First-principles data

At the DFT-PBEsol level, CaSn<sub>2</sub>As [P4/mmm, No. 123] shows a compression modulus of 54 GPa.

At the DFT-r2SCAN level, Rb3TaSe2Po2 [Fmm2] shows an ε<sub>s</sub> of 7.6.

At the DFT-PBEsol level, GaAl4Sb5 [R3m] shows a compression modulus of 53 GPa.

At the MACE-MPA-0 (machine-learned potential) level, Mn<sub>2</sub>CoSn [F-43m, No. 216] (remark: without LO-TO splitting) shows a top zone-centre optical mode of 206 1/cm.

According to r2SCAN+D3(BJ)-ATM, Ba<sub>2</sub>Zn<sub>3</sub>CdO<sub>6</sub> [C2, No. 5] has an average electron effective mass of 0.31 m_0.

In the lab, unstrained LaFeO3 (orthorhombic perovskite, Pnma) shows a saturation moment per atom of 0.0088 μB (single crystal, in a saturating field, weak ferromagnetic moment of canted antiferromagnet). According to DFT-PBEsol, rhombohedral LaFeO<sub>3</sub> [R-3c, No. 167] ((0001) in-plane biaxial strain of -1.2%) has a total magnetic moment per atom of 0.56 μB per atom.

At the DFT-PBEsol level, MgHgGe2P4 [I-4] shows a θ<sub>D</sub> from the mean sound velocity of 320.5 K.

At the DFT-PBEsol level, SrCaO2 [P4/mmm] shows a mean atomic volume of 15.3 Å³/atom.

At the DFT-r2SCAN level, BaVNiP<sub>2</sub> [I-4m2, No. 119] shows a lowest optical-branch frequency at the BZ center (negative for an imaginary mode) of 85.55 1/cm.

According to DFT-r2SCAN, MoPdGeSi [Pmn21] has a density of electronic states g(E) within roughly 0.2 eV on either side of the Fermi level of 0.671 states/eV per atom.

In the lab, AlN (phase not stated) shows a thermal conductivity of 266 W/(m K) (ceramic, 293 K, sintered with Y2O3 96 h at 1900 C, no grain boundary phase left, 0.04 wt% O, laser flash). According to DFT-PBEsol, B1 AlN has a lattice thermal conductivity at 300 K, averaged over x, y and z of 76.43 W m⁻¹ K⁻¹ and a κ<sub>l</sub>,avg (300 K, no isotope scattering) of 76.50 W m⁻¹ K⁻¹.

According to optB88-vdW, PoGa<sub>2</sub>S<sub>4</sub> [I4/m, No. 87] has a directionally averaged hole effective mass (harmonic mean) of 0.777 m_0, a G<sub>VRH</sub> of 21.37 GPa, a VRH Young's modulus of 50.94 GPa, a single-crystal elastic constant C11 of 57.04 GPa, a single-crystal elastic constant C12 of -1.39 GPa and a single-crystal elastic constant C13 of 14.16 GPa.

At the WC level, Zr<sub>2</sub>TiAg [P4/mmm, No. 123] (at the lattice parameters of Zr<sub>2</sub>TiCu) shows a density of electronic states g(E) within roughly 0.2 eV on either side of the Fermi level of 0.746 states/eV per atom.

At the PBEsol+SOC level, BaIrSnO<sub>6</sub> [P312, No. 149] (at the lattice parameters of BaIrGeO<sub>6</sub>) shows a calculated band gap of 0.00 eV.

According to DSH, Sb<sub>2</sub>OS<sub>2</sub> [Cmc2<sub>1</sub>, No. 36] has a calculated band gap of 1.29 eV.

At the DFT-HSE06 level, InGaSTe [Pm] (+2% biaxial strain in the (001) plane, other dimensions held) shows a calculated band gap of 1.57 eV.